Calculated properties

With HSE06 + spin-orbit coupling, we obtain for electron carriers in h-yttrium indium oxide a thermoelectric power at 300 K and a carrier density of 1e+18 cm⁻³ of -375 uV/K, a thermoelectric power at 300 K and a carrier density of 1e+19 cm⁻³ of -187 uV/K and a thermoelectric power at 300 K and a carrier density of 1e+20 cm⁻³ of -59 uV/K.

With HSE06 + spin-orbit coupling, we obtain for holes in Na2MgSi5O12 (P2/c) (remark: The holes are so heavy that they may hop rather than move in bands, which the calculation assumes) a thermoelectric power at 300 K and a carrier density of 1e+18 cm⁻³ of 750 uV/K, a thermoelectric power at 300 K and a carrier density of 1e+19 cm⁻³ of 551 uV/K, a thermoelectric power at 300 K and a carrier density of 1e+20 cm⁻³ of 354 uV/K and a thermoelectric power at 300 K and a carrier density of 1e+21 cm⁻³ of 165 uV/K.